DFT results

r2SCAN on r2SCAN+rVV10 geometries predicts that a surface Si atom (bonded to 4 Ni and Si, and to F of the adsorbate; 0.1 Å above the adsorbate-free surface's top heavy atom) beside reacted SiF4 (split into F3Si (on Si) and F (on Si)) on NiSi(010) (clean surface, Pnma indexing, b = shortest axis) (coverage 0.89 per nm²) (remark: the thin slab distorts; the surface is metastable, as it has a lower form; other products may be lower) has an initial-state Bader charge of Si (no core hole) of 1.06 e and a net Bader charge of the core-ionized silicon atom, core-hole charge included of 0.41 e. r2SCAN on r2SCAN+rVV10 geometries predicts that a surface Si atom (bonded to 3 Si, and to B of the adsorbate; level with the adsorbate-free surface's top heavy atom) beside the adsorbed product of the step Si-H* + BCl3 → Si-BCl2* + HCl on Si(100)-(2×1), with one H on each dimer atom (coverage 0.85 per nm²) (remark: the product may have lower forms) has an initial-state Bader charge of Si (no core hole) of 0.50 e and a net Bader charge of the core-ionized silicon atom, core-hole charge included of -1.14 e. r2SCAN on r2SCAN+rVV10 geometries gives a Si atom (in Cl2Si; bonded to 2 Cl, and to O of the surface) of the adsorbed product of the step O-Si(nPr)Cl2* + H → O-SiCl2* + C3H8 (earlier: Si(nPr)Cl3 binds at O-H and loses Cl as HCl) on (101) face of alpha-cristobalite SiO2 carrying 4.9 hydroxyls per square nanometre as single silanols (coverage 0.61 per nm²) (remark: the product may have lower forms) an initial-state Bader charge of Si (no core hole) of 2.27 e, a net Bader charge of the core-ionized silicon atom, core-hole charge included of 2.12 e, a local spin magnetic moment on Si in the ground state of 0.30 μ_B, a local spin moment of Si in the presence of the core hole of 0.29 μ_B and a screening electrons gained by the adsorbate with the core hole (Bader count, which overstates charge transfer) of 0.31. DFT (r2SCAN) predicts that the hydrogen interstitial (H_{i}) in beta-silicon nitride (charge -1) has an average Bader charge of 2 Si atoms 1.6 Å from the defect center of 3.08 e, an average Bader charge of 5 N atoms 2.1 Å from the defect center of -2.30 e, a net Bader charge of one silicon atom located 2.3 Å from the centre of the defect of 3.08 e, a net Bader charge of one nitrogen atom located 2.3 Å from the centre of the defect of -2.30 e, an average Bader charge of 2 Si atoms 2.6 Å from the defect center of 3.08 e and a net Bader charge of one nitrogen atom located 3.3 Å from the centre of the defect of -2.32 e. r2SCAN on r2SCAN+rVV10 geometries predicts that a surface Si atom (bonded to 3 Co and 3 Si, and to Cl of the adsorbate; level with the adsorbate-free surface's top heavy atom) beside reacted Si2Cl6 (split into Cl5Si2 (on Co) and Cl (on Co and Si)) on clean CoSi2(111) surface with Si–Co–Si trilayer termination (coverage 0.91 per nm²) (remark: other products may be lower) has an initial-state Bader charge of Si (no core hole) of 0.98 e and a net Bader charge of the core-ionized silicon atom, core-hole charge included of 0.03 e.